Simulation summary

β-Si3N4, vacancy–Ti complex (V_N–Ti_Si), charge -3, spin 1, on the N site with 3 Si at a mean 1.74 Å, about Cs symmetry | HSE06 (remark: the ground state is unsure) | sum of N atomic spin populations: 0.32 electrons | sum of Si atomic spin populations: 0.39 electrons | sum of Ti atomic spin populations: 1.30 electrons